With PBEsol, we obtain for LaWN2 in P4/mmm, no. 123 a ρ0λ averaged over transport directions of 11.33 10⁻¹⁶ Ω m², a (ρλ)_ab of 8.996 10⁻¹⁶ Ω m², a c-axis resistivity–mean free path product of 23.52 10⁻¹⁶ Ω m², a Poisson's ratio (Voigt–Reuss–Hill average) of 0.244, a longitudinal wave velocity of the polycrystalline aggregate of 5.975 km s⁻¹ and an aggregate shear-wave velocity VS of 3.477 km s⁻¹.
With PBEsol, we obtain for PdNiGaAl in P4mm, no. 99 a ρ0λ averaged over transport directions of 8.153 10⁻¹⁶ Ω m², a (ρλ)_ab of 7.960 10⁻¹⁶ Ω m², a c-axis resistivity–mean free path product of 8.569 10⁻¹⁶ Ω m², a Poisson's ratio (Voigt–Reuss–Hill average) of 0.361, a longitudinal wave velocity of the polycrystalline aggregate of 5.370 km s⁻¹ and an aggregate shear-wave velocity VS of 2.506 km s⁻¹.